First-principles data

With DFT-PBEsol, we obtain for Mg₃Zr₂ [R3̄m] (biaxially strained by +1% in the (0001) plane) a density of states within about 0.2 eV of the Fermi energy of 0.765 states/eV per atom, a strain energy Es of 1.392 meV atom⁻¹ and an average in-plane normal stress (+ tensile, − compressive) of 1.106 GPa. With optB86b-vdW, we obtain for HfPbS₃Te [P3m1] a density of states within about 0.2 eV of the Fermi energy of 0.398 states/eV per atom. With r2SCAN+SOC, we obtain for Mg₄Zn₂In [R3̄m] (keeping the Mg₄Au₂In lattice) a density of states within about 0.2 eV of the Fermi energy of 0.352 states/eV per atom. Calculations on ScPd₂Si₂ [I4/mmm] with DFT (LDA) yield a density of states within about 0.2 eV of the Fermi energy of 0.575 states/eV per atom. Calculations on Mg₄GaSn [P4/mmm] with DFT-PBEsol yield a density of states within about 0.2 eV of the Fermi energy of 0.350 states/eV per atom, an arithmetic mean of the Voigt and Reuss shear moduli of 27.15 GPa, an E_VRH of 67.50 GPa, an elastic constant C11 of 80.00 GPa, an elastic constant C12 of 20.96 GPa and an elastic constant C13 of 29.01 GPa. With HISS+SOC, we obtain for Hf₄BN [Cmmm] a density of states within about 0.2 eV of the Fermi energy of 0.407 states/eV per atom. Calculations on Y₃RhZn₂ [P4/mmm] with DFT (LDA) yield a density of states within about 0.2 eV of the Fermi energy of 0.757 states/eV per atom. Calculations on Co₂AlGe₂ [P3̄m1] (biaxially strained by +1% in the (0001) plane) with DFT (LDA) yield a density of states within about 0.2 eV of the Fermi energy of 0.356 states/eV per atom, a strain energy Es of 2.291 meV atom⁻¹ and an average in-plane normal stress (+ tensile, − compressive) of 2.744 GPa. With DFT-HSE06, we obtain for Hf₂InN [R3̄m] a density of states within about 0.2 eV of the Fermi energy of 0.313 states/eV per atom, a ⟨vF⟩ of 5.463 10⁵ m/s, an arithmetic mean of the Voigt and Reuss shear moduli of 89.98 GPa, an E_VRH of 225.6 GPa, an elastic constant C11 of 300.1 GPa and an elastic constant C12 of 65.27 GPa. Calculations on Ca₂MgSnN [P4/mmm] with LDA+SOC (remark: doubtful) yield a density of states within about 0.2 eV of the Fermi energy of 0.451 states/eV per atom. With optB88-vdW, we obtain for AgIn2Ga [Cm] (remark: doubtful) a density of states within about 0.2 eV of the Fermi energy of 0.305 states/eV per atom and a ⟨vF⟩ of 10.64 10⁵ m/s. Calculations on LaYCd2 [Fm-3m] with WC yield a density of states within about 0.2 eV of the Fermi energy of 1.376 states/eV per atom and a ⟨vF⟩ of 2.307 10⁵ m/s.